Calculated properties

According to derived from VASP (r2SCAN), and from the RPA on the lowest face (on RPBE's orbitals, with r2SCAN's relaxation), CsCl-type AgSc has a shear modulus × atomic spacing / surface energy (RPA) of 6.47.
At the r2SCAN+U level, lanthanum(III) molybdate (La₂Mo₃O₁₂) (C2/c) shows a B0 of 59 GPa.